{"compound": "SrNiCuGa", "space_group": "R3m", "method": "PET-OMat-S (machine-learned potential)", "volume [Å³/atom]": 20.4}